Calculated properties

rev-vdW-DF2 gives the reaction 2 Ni(PF3)4(g) + 27 AlH3(N(CH3)3)(g) → Ni2Al3(s) + 24 AlF(g) + 27 N(CH3)3(g) + 57/2 H2(g) + 8 PH3(g) (remark: this method missed its lab check, putting depositions too far uphill) an electronic contribution to the reaction energy of 13.72 eV, a free energy change of the reaction at 200 °C, 1 bar of each gas of -27.48 eV, a free energy change of the reaction at 300 °C, 1 bar of each gas of -35.49 eV and a free energy change of the reaction at 400 °C, 1 bar of each gas of -43.48 eV. RPBE//rev-vdW-DF2 gives the reaction Co(iPr-dad)2(g) + 2 SiH3CH3(g) → CoSi2(s) + 2 CH3CCH(g) + 4 C2H4(g) + 4 HCN(g) + 8 H2(g) (iPr-dad: 1,4-diisopropyl-1,4-diazabutadiene) (remark: this method missed its lab check, putting depositions too far uphill) an electronic contribution to the reaction energy of 10.92 eV, a free energy change of the reaction at 200 °C, 1 bar of each gas of -1.42 eV, a free energy change of the reaction at 300 °C, 1 bar of each gas of -3.59 eV and a free energy change of the reaction at 400 °C, 1 bar of each gas of -5.76 eV. r²SCAN+rVV10//rev-vdW-DF2 gives the reaction Ni(EtCp)2(g) + 3/2 AlI3(g) → NiAl(s) + 1/2 AlI(g) + 7 C2H2(g) + 4 HI(g) (remark: this method missed its lab check, putting depositions too far uphill) an electronic contribution to the reaction energy of 21.09 eV, a free energy change of the reaction at 200 °C, 1 bar of each gas of 13.29 eV, a free energy change of the reaction at 300 °C, 1 bar of each gas of 11.91 eV and a free energy change of the reaction at 400 °C, 1 bar of each gas of 10.51 eV. rev-vdW-DF2 gives the reaction Ni(Me-amd)2(g) + 2 SiH(CH3)3(g) → Ni(s) + 2 [CH3][N]1[SiH]2[N]([CH3])[C]12[CH3](g) + 3 C2H6(g) (Me-amd: N,N'-dimethylacetamidinate) (remark: this method missed its lab check, putting depositions too far uphill) an electronic contribution to the reaction energy of 1.07 eV, a free energy change of the reaction at 200 °C, 1 bar of each gas of -0.19 eV, a free energy change of the reaction at 300 °C, 1 bar of each gas of -0.46 eV and a free energy change of the reaction at 400 °C, 1 bar of each gas of -0.72 eV. optB88-vdW//rev-vdW-DF2 gives the reaction 0.7234 W(s) + H2O2(g) → 0.04255 W17O47(s) + H2(g) (remark: not checked against measurements) an electronic contribution to the reaction energy of -5.09 eV, a free energy change of the reaction at 200 °C, 1 bar of each gas of -4.98 eV, a free energy change of the reaction at 300 °C, 1 bar of each gas of -4.92 eV and a free energy change of the reaction at 400 °C, 1 bar of each gas of -4.87 eV. optB88-vdW//rev-vdW-DF2 gives the overall reaction 5 Ti(C6H6)2(g) + 6 SiH3Cl(g) → Ti5Si3(s) + 10 C6H6(g) + 3 SiH2Cl2(g) + 6 H2(g) (remark: this method missed its lab check, putting depositions too far uphill) an electronic contribution to the reaction energy of -6.30 eV, a free energy change of the reaction at 200 °C, 1 bar of each gas of -10.94 eV, a free energy change of the reaction at 300 °C, 1 bar of each gas of -11.89 eV and a free energy change of the reaction at 400 °C, 1 bar of each gas of -12.84 eV. optB88-vdW//rev-vdW-DF2 gives the reaction Hf(CH3)2Cp2(g) + 3 H2(g) + 2 SiH4(g) → HfSi2(s) + 9/2 C2H4(g) + 3 CH4(g) (remark: this method missed its lab check, putting depositions too far uphill) an electronic contribution to the reaction energy of -2.16 eV, a free energy change of the reaction at 200 °C, 1 bar of each gas of -2.70 eV, a free energy change of the reaction at 300 °C, 1 bar of each gas of -2.99 eV and a free energy change of the reaction at 400 °C, 1 bar of each gas of -3.26 eV. rev-vdW-DF2 gives the reaction Zr(CH3O)(MeCp)2(CH3)(g) + 2 SiH4(g) → ZrSi2(s) + 2 cyclo[C(CH2)CHCHCHCH](g) + 1/2 C2H2(g) + CO(g) + 15/2 H2(g) (remark: this method missed its lab check, putting depositions too far uphill) an electronic contribution to the reaction energy of 7.06 eV, a free energy change of the reaction at 200 °C, 1 bar of each gas of 1.20 eV, a free energy change of the reaction at 300 °C, 1 bar of each gas of 0.19 eV and a free energy change of the reaction at 400 °C, 1 bar of each gas of -0.83 eV. RPBE//rev-vdW-DF2 gives the reaction Ir(hfac)(CO)2(g) + 1/2 SiH4(g) → Ir(s) + 1/2 SiH3OC(CF3)(CHC(CF3)(O))(g) + 1/2 Hhfac(g) + 2 CO(g) (Hhfac: hexafluoroacetylacetone (enol), hfac: hexafluoroacetylacetonate) (remark: this method missed its lab check, putting depositions too far uphill) an electronic contribution to the reaction energy of 1.18 eV, a free energy change of the reaction at 200 °C, 1 bar of each gas of -0.04 eV, a free energy change of the reaction at 300 °C, 1 bar of each gas of -0.28 eV and a free energy change of the reaction at 400 °C, 1 bar of each gas of -0.52 eV. optB88-vdW//rev-vdW-DF2 gives the reaction MoF6(g) + 3/2 N2H4(g) → MoN(s) + N2(g) + 6 HF(g) (remark: this method missed its lab check, putting depositions too far uphill) an electronic contribution to the reaction energy of 0.22 eV, a free energy change of the reaction at 200 °C, 1 bar of each gas of -3.06 eV, a free energy change of the reaction at 300 °C, 1 bar of each gas of -3.66 eV and a free energy change of the reaction at 400 °C, 1 bar of each gas of -4.28 eV. rev-vdW-DF2 gives the reaction Co(CH2CHCH2)(CO)3(g) + 9/2 O2(g) → Co(s) + 6 CO2(g) + 5/2 H2(g) (remark: this method missed its lab check, putting depositions too far uphill) an electronic contribution to the reaction energy of -18.98 eV, a free energy change of the reaction at 200 °C, 1 bar of each gas of -20.62 eV, a free energy change of the reaction at 300 °C, 1 bar of each gas of -20.90 eV and a free energy change of the reaction at 400 °C, 1 bar of each gas of -21.19 eV. r²SCAN+rVV10//rev-vdW-DF2 gives the reaction 7 Al(CH3CH(CH2)CH3)3(g) + ZrCl4(g) → ZrAl3(s) + 4 Al(CH3CH(CH2)CH3)2Cl(g) + 13 CH3C(CH2)CH3(g) + 13/2 H2(g) (remark: this method missed its lab check, putting depositions too far uphill) an electronic contribution to the reaction energy of 8.90 eV, a free energy change of the reaction at 200 °C, 1 bar of each gas of -3.95 eV, a free energy change of the reaction at 300 °C, 1 bar of each gas of -6.24 eV and a free energy change of the reaction at 400 °C, 1 bar of each gas of -8.54 eV. RPBE//rev-vdW-DF2 predicts that the reaction 76/5 Ti5Si3(s) + Ti(CH3)2Cp2(g) → 57/5 Ti5Si4(s) + 8 TiH2(s) + 12 TiC(s) (remark: this method missed its lab check, putting depositions too far uphill) has an electronic contribution to the reaction energy of -13.84 eV, a free energy change of the reaction at 200 °C, 1 bar of each gas of -12.68 eV, a free energy change of the reaction at 300 °C, 1 bar of each gas of -12.17 eV and a free energy change of the reaction at 400 °C, 1 bar of each gas of -11.64 eV. r²SCAN+rVV10//rev-vdW-DF2 gives the reaction 3 Hf(N(CH3)2)3Cp(g) + 4 (CH3)2NNH2(g) → Hf3N4(s) + 3 CpH(g) + 3 HN(CH3)2(g) + CH3NCH2(g) + 9/2 C2H4(g) + 9 HCN(g) + 15 H2(g) (remark: this method missed its lab check, putting depositions too far uphill) an electronic contribution to the reaction energy of 18.86 eV, a free energy change of the reaction at 200 °C, 1 bar of each gas of -4.58 eV, a free energy change of the reaction at 300 °C, 1 bar of each gas of -8.53 eV and a free energy change of the reaction at 400 °C, 1 bar of each gas of -12.50 eV. rev-vdW-DF2 gives the reaction Ti(N(CH3)2)3Cp(g) + 2 H2(g) + 2 SiH4(g) → TiSi2(s) + 3 HCN(g) + 8 CH4(g) (remark: this method missed its lab check, putting depositions too far uphill) an electronic contribution to the reaction energy of -1.81 eV, a free energy change of the reaction at 200 °C, 1 bar of each gas of -5.82 eV, a free energy change of the reaction at 300 °C, 1 bar of each gas of -6.71 eV and a free energy change of the reaction at 400 °C, 1 bar of each gas of -7.58 eV. r²SCAN+rVV10//rev-vdW-DF2 predicts that the reaction Ru(Me-amd)2(CO)2(g) + 3/2 SiH4(g) → Ru(s) + 3/2 SiH3N(C(CH3)(NCH3))(CH3)(g) + 1/2 C2H6(g) + CH2NH(g) + 2 CO(g) (Me-amd: N,N'-dimethylacetamidinate) (remark: this method missed its lab check, putting depositions too far uphill) has an electronic contribution to the reaction energy of 1.61 eV, a free energy change of the reaction at 200 °C, 1 bar of each gas of -0.33 eV, a free energy change of the reaction at 300 °C, 1 bar of each gas of -0.72 eV and a free energy change of the reaction at 400 °C, 1 bar of each gas of -1.11 eV. optB88-vdW//rev-vdW-DF2 predicts that the reaction W((CH3)3CN)2(N(CH3)2)2(g) + 6 O2(g) → W(s) + 12 CO(g) + 15 H2(g) + 2 N2(g) (remark: this method missed its lab check, putting depositions too far uphill) has an electronic contribution to the reaction energy of -3.63 eV, a free energy change of the reaction at 200 °C, 1 bar of each gas of -21.65 eV, a free energy change of the reaction at 300 °C, 1 bar of each gas of -24.65 eV and a free energy change of the reaction at 400 °C, 1 bar of each gas of -27.68 eV. optB88-vdW//rev-vdW-DF2 gives the reaction MoOCl4(g) + 7/3 SiH3CH3(g) → MoSi2(s) + 1/3 SiCl3CH3(g) + CO(g) + 3 H2(g) + CH4(g) + 3 HCl(g) (remark: this method missed its lab check, putting depositions too far uphill) an electronic contribution to the reaction energy of 1.03 eV, a free energy change of the reaction at 200 °C, 1 bar of each gas of -2.07 eV, a free energy change of the reaction at 300 °C, 1 bar of each gas of -2.64 eV and a free energy change of the reaction at 400 °C, 1 bar of each gas of -3.22 eV. optB88-vdW//rev-vdW-DF2 gives the reaction 3/4 Co(s) + H2O2(g) → 1/4 Co3O4(s) + H2O(g) (remark: not checked against measurements) an electronic contribution to the reaction energy of -3.24 eV, a free energy change of the reaction at 200 °C, 1 bar of each gas of -3.10 eV, a free energy change of the reaction at 300 °C, 1 bar of each gas of -3.07 eV and a free energy change of the reaction at 400 °C, 1 bar of each gas of -3.04 eV. r²SCAN+rVV10//rev-vdW-DF2 gives the reaction Ni(Me-amd)2(g) + 2 SiH2I2(g) → NiSi(s) + 2 CH3NC(CH3)NCH2(g) + SiI4(g) + 3 H2(g) (Me-amd: N,N'-dimethylacetamidinate) (remark: this method missed its lab check, putting depositions too far uphill) an electronic contribution to the reaction energy of 1.05 eV, a free energy change of the reaction at 200 °C, 1 bar of each gas of -1.02 eV, a free energy change of the reaction at 300 °C, 1 bar of each gas of -1.37 eV and a free energy change of the reaction at 400 °C, 1 bar of each gas of -1.73 eV. rev-vdW-DF2 predicts that the reaction Mo(CH2CHCH2)Cp(CO)2(g) + 21/2 O2(g) → Mo(s) + 8 CO2(g) + 2 CO(g) + 5 H2O(g) (remark: this method missed its lab check, putting depositions too far uphill) has an electronic contribution to the reaction energy of -42.06 eV, a free energy change of the reaction at 200 °C, 1 bar of each gas of -44.06 eV, a free energy change of the reaction at 300 °C, 1 bar of each gas of -44.52 eV and a free energy change of the reaction at 400 °C, 1 bar of each gas of -44.97 eV. rev-vdW-DF2 predicts that TiI4 + 4/3 (CH3)2NNH2 → TiN + 4/3 CH3NCH2 + 1/6 N2 + 4 HI, with TiN solid and all other species gaseous (remark: this method missed its lab check, putting depositions too far uphill) has an electronic contribution to the reaction energy of 1.41 eV, a free energy change of the reaction at 200 °C, 1 bar of each gas of -1.28 eV, a free energy change of the reaction at 300 °C, 1 bar of each gas of -1.71 eV and a free energy change of the reaction at 400 °C, 1 bar of each gas of -2.14 eV. rev-vdW-DF2 predicts that the reaction Ni(dmap)2(g) + 9/2 AlH3(N(CH3)3)(g) → NiAl3(s) + 3/2 AlH2(dmap)(g) + 1/2 Hdmap(g) + 9/2 N(CH3)3(g) + 5 H2(g) (Hdmap: 1-dimethylamino-2-propanol, dmap: 1-dimethylamino-2-propoxide) (remark: this method missed its lab check, putting depositions too far uphill) has an electronic contribution to the reaction energy of -3.54 eV, a free energy change of the reaction at 200 °C, 1 bar of each gas of -7.48 eV, a free energy change of the reaction at 300 °C, 1 bar of each gas of -8.24 eV and a free energy change of the reaction at 400 °C, 1 bar of each gas of -9.02 eV. rev-vdW-DF2 predicts that the reaction CoSi(s) + CoCp2(g) → Co2Si(s) + 15/2 C(s) + 5/2 CH4(g) (remark: this method missed its lab check, putting depositions too far uphill) has an electronic contribution to the reaction energy of -5.13 eV, a free energy change of the reaction at 200 °C, 1 bar of each gas of -5.80 eV, a free energy change of the reaction at 300 °C, 1 bar of each gas of -5.93 eV and a free energy change of the reaction at 400 °C, 1 bar of each gas of -6.04 eV.